compound & symmetry & functional & result \\
\hline
Mg2PdPt & Fm-3m & r2SCAN & intraband plasma frequency 7.05 eV; Fermi velocity v$_F$ (rms) 9.48 ×10⁵ m/s; product of electrical resistivity ρ and carrier mean free path λ 9.81 ×10⁻¹⁶ Ω m² \\
CaRu$_2$Ge$_2$ & I4/mmm, no. 139 & r2SCAN & intraband plasma frequency 2.96 eV; Fermi velocity v$_F$ (rms) 4.13 ×10⁵ m/s; product of electrical resistivity ρ and carrier mean free path λ 24.1 ×10⁻¹⁶ Ω m²; ω$_p$,min 2.17 eV; largest intraband plasma frequency 3.28 eV; resistivity scaling figure of merit ρλ for the best axis 19.9 ×10⁻¹⁶ Ω m² \\
GdCu & Pm-3m & r2SCAN & intraband plasma frequency 4.70 eV; Fermi velocity v$_F$ (rms) 5.94 ×10⁵ m/s; product of electrical resistivity ρ and carrier mean free path λ 13.5 ×10⁻¹⁶ Ω m² \\
La$_4$RhSe$_3$ & Cmmm, no. 65 & r2SCAN+rVV10 & intraband plasma frequency 2.50 eV; Fermi velocity v$_F$ (rms) 3.17 ×10⁵ m/s; product of electrical resistivity ρ and carrier mean free path λ 26.6 ×10⁻¹⁶ Ω m²; ω$_p$,min 1.86 eV; largest intraband plasma frequency 3.16 eV; resistivity scaling figure of merit ρλ for the best axis 17.2 ×10⁻¹⁶ Ω m² \\
Zn$_2$In & P6$_3$/mmc, no. 194 & r2SCAN & intraband plasma frequency 7.55 eV; Fermi velocity v$_F$ (rms) 11.2 ×10⁵ m/s; product of electrical resistivity ρ and carrier mean free path λ 10.5 ×10⁻¹⁶ Ω m²; ω$_p$,min 7.39 eV; largest intraband plasma frequency 7.86 eV; resistivity scaling figure of merit ρλ for the best axis 9.88 ×10⁻¹⁶ Ω m² \\
TbNi12B6 & R-3m & r2SCAN & intraband plasma frequency 3.34 eV; Fermi velocity v$_F$ (rms) 3.02 ×10⁵ m/s; product of electrical resistivity ρ and carrier mean free path λ 13.8 ×10⁻¹⁶ Ω m²; ω$_p$,min 3.21 eV; largest intraband plasma frequency 3.58 eV; resistivity scaling figure of merit ρλ for the best axis 12.3 ×10⁻¹⁶ Ω m² \\
Ti4FeCu & P4/mmm & r2SCAN & intraband plasma frequency 3.58 eV; Fermi velocity v$_F$ (rms) 3.60 ×10⁵ m/s; product of electrical resistivity ρ and carrier mean free path λ 14.4 ×10⁻¹⁶ Ω m²; ω$_p$,min 2.40 eV; largest intraband plasma frequency 4.04 eV; resistivity scaling figure of merit ρλ for the best axis 11.0 ×10⁻¹⁶ Ω m² \\
CmNi$_2$Pt$_3$ & P6/mmm, no. 191 & r2SCAN & intraband plasma frequency 4.59 eV; Fermi velocity v$_F$ (rms) 3.94 ×10⁵ m/s; product of electrical resistivity ρ and carrier mean free path λ 9.79 ×10⁻¹⁶ Ω m²; ω$_p$,min 4.26 eV; largest intraband plasma frequency 5.19 eV; resistivity scaling figure of merit ρλ for the best axis 7.20 ×10⁻¹⁶ Ω m² \\
Zn$_5$Ga & Cmmm, no. 65 & r2SCAN & intraband plasma frequency 11.17 eV; Fermi velocity v$_F$ (rms) 16.0 ×10⁵ m/s; product of electrical resistivity ρ and carrier mean free path λ 6.43 ×10⁻¹⁶ Ω m²; ω$_p$,min 10.89 eV; largest intraband plasma frequency 11.36 eV; resistivity scaling figure of merit ρλ for the best axis 6.21 ×10⁻¹⁶ Ω m² \\
Ni$_2$Au$_2$In & Imma, no. 74 & r2SCAN & intraband plasma frequency 4.82 eV; Fermi velocity v$_F$ (rms) 5.43 ×10⁵ m/s; product of electrical resistivity ρ and carrier mean free path λ 12.0 ×10⁻¹⁶ Ω m²; ω$_p$,min 4.37 eV; largest intraband plasma frequency 5.26 eV; resistivity scaling figure of merit ρλ for the best axis 10.3 ×10⁻¹⁶ Ω m² \\
AgRh$_2$S$_4$ & Fd$\bar{3}$m, no. 227 & r2SCAN & intraband plasma frequency 1.86 eV; Fermi velocity v$_F$ (rms) 1.64 ×10⁵ m/s; product of electrical resistivity ρ and carrier mean free path λ 25.3 ×10⁻¹⁶ Ω m² \\
NiPd$_9$Pt$_2$ & P4/mmm, no. 123 & r2SCAN & intraband plasma frequency 5.69 eV; Fermi velocity v$_F$ (rms) 3.75 ×10⁵ m/s; product of electrical resistivity ρ and carrier mean free path λ 7.51 ×10⁻¹⁶ Ω m²; ω$_p$,min 5.33 eV; largest intraband plasma frequency 5.87 eV; resistivity scaling figure of merit ρλ for the best axis 7.00 ×10⁻¹⁶ Ω m² \\
Ba$_6$IrO$_2$ & C2/c, no. 15 & r2SCAN+rVV10 & intraband plasma frequency 1.19 eV; Fermi velocity v$_F$ (rms) 2.26 ×10⁵ m/s; product of electrical resistivity ρ and carrier mean free path λ 83.9 ×10⁻¹⁶ Ω m²; ω$_p$,min 1.13 eV; largest intraband plasma frequency 1.24 eV; resistivity scaling figure of merit ρλ for the best axis 77.6 ×10⁻¹⁶ Ω m² \\
La$_6$Sb$_3$P$_2$Te & C2/m, no. 12 & r2SCAN+rVV10 & intraband plasma frequency 2.58 eV; Fermi velocity v$_F$ (rms) 5.98 ×10⁵ m/s; product of electrical resistivity ρ and carrier mean free path λ 45.1 ×10⁻¹⁶ Ω m²; ω$_p$,min 2.28 eV; largest intraband plasma frequency 2.79 eV; resistivity scaling figure of merit ρλ for the best axis 39.1 ×10⁻¹⁶ Ω m² \\
Au$_3$TiTe$_4$ & P$\bar{4}$3m, no. 215 & r2SCAN+rVV10 & intraband plasma frequency 2.58 eV; Fermi velocity v$_F$ (rms) 3.55 ×10⁵ m/s; product of electrical resistivity ρ and carrier mean free path λ 26.9 ×10⁻¹⁶ Ω m² \\
Y$_2$SbP & R$\bar{3}$m, no. 166 & r2SCAN+rVV10 & intraband plasma frequency 2.44 eV; Fermi velocity v$_F$ (rms) 6.90 ×10⁵ m/s; product of electrical resistivity ρ and carrier mean free path λ 57.9 ×10⁻¹⁶ Ω m²; ω$_p$,min 2.23 eV; largest intraband plasma frequency 2.53 eV; resistivity scaling figure of merit ρλ for the best axis 54.5 ×10⁻¹⁶ Ω m² \\
Sr$_2$PdSi$_2$ & C2/m, no. 12 & r2SCAN & intraband plasma frequency 2.65 eV; Fermi velocity v$_F$ (rms) 3.42 ×10⁵ m/s; product of electrical resistivity ρ and carrier mean free path λ 27.0 ×10⁻¹⁶ Ω m²; ω$_p$,min 1.05 eV; largest intraband plasma frequency 3.26 eV; resistivity scaling figure of merit ρλ for the best axis 18.9 ×10⁻¹⁶ Ω m² \\
NiPS & P2$_1$/c, no. 14 & r2SCAN & intraband plasma frequency 3.05 eV; Fermi velocity v$_F$ (rms) 3.55 ×10⁵ m/s; product of electrical resistivity ρ and carrier mean free path λ 20.1 ×10⁻¹⁶ Ω m²; ω$_p$,min 1.52 eV; largest intraband plasma frequency 3.97 eV; resistivity scaling figure of merit ρλ for the best axis 12.2 ×10⁻¹⁶ Ω m² \\
Ca$_2$Ru$_{12}$P$_7$ & P$\bar{6}$, no. 174 & r2SCAN & intraband plasma frequency 1.68 eV; Fermi velocity v$_F$ (rms) 1.92 ×10⁵ m/s; product of electrical resistivity ρ and carrier mean free path λ 37.1 ×10⁻¹⁶ Ω m²; ω$_p$,min 1.07 eV; largest intraband plasma frequency 2.49 eV; resistivity scaling figure of merit ρλ for the best axis 17.6 ×10⁻¹⁶ Ω m² \\
SrRh$_2$Ga$_3$ & P6/mmm, no. 191 & r2SCAN & intraband plasma frequency 4.45 eV; Fermi velocity v$_F$ (rms) 5.23 ×10⁵ m/s; product of electrical resistivity ρ and carrier mean free path λ 14.2 ×10⁻¹⁶ Ω m²; ω$_p$,min 3.61 eV; largest intraband plasma frequency 5.78 eV; resistivity scaling figure of merit ρλ for the best axis 9.01 ×10⁻¹⁶ Ω m² \\
Ti6VZn5 & Cmmm & r2SCAN & intraband plasma frequency 1.54 eV; Fermi velocity v$_F$ (rms) 1.73 ×10⁵ m/s; product of electrical resistivity ρ and carrier mean free path λ 39.4 ×10⁻¹⁶ Ω m²; ω$_p$,min 1.31 eV; largest intraband plasma frequency 1.75 eV; resistivity scaling figure of merit ρλ for the best axis 30.5 ×10⁻¹⁶ Ω m² \\
VPt$_6$Al & P4/mmm, no. 123 & r2SCAN & intraband plasma frequency 3.58 eV; Fermi velocity v$_F$ (rms) 3.46 ×10⁵ m/s; product of electrical resistivity ρ and carrier mean free path λ 14.5 ×10⁻¹⁶ Ω m²; ω$_p$,min 2.67 eV; largest intraband plasma frequency 3.96 eV; resistivity scaling figure of merit ρλ for the best axis 12.3 ×10⁻¹⁶ Ω m² \\
platinum monoboride & P$\bar{3}$m1, no. 164 & r2SCAN & intraband plasma frequency 3.32 eV; Fermi velocity v$_F$ (rms) 7.40 ×10⁵ m/s; product of electrical resistivity ρ and carrier mean free path λ 35.0 ×10⁻¹⁶ Ω m²; ω$_p$,min 2.03 eV; largest intraband plasma frequency 3.80 eV; resistivity scaling figure of merit ρλ for the best axis 26.6 ×10⁻¹⁶ Ω m² \\
MgGa$_3$Al & Cmce, no. 64 & r2SCAN & intraband plasma frequency 5.39 eV; Fermi velocity v$_F$ (rms) 8.21 ×10⁵ m/s; product of electrical resistivity ρ and carrier mean free path λ 14.8 ×10⁻¹⁶ Ω m²; ω$_p$,min 5.34 eV; largest intraband plasma frequency 5.47 eV; resistivity scaling figure of merit ρλ for the best axis 14.1 ×10⁻¹⁶ Ω m² \\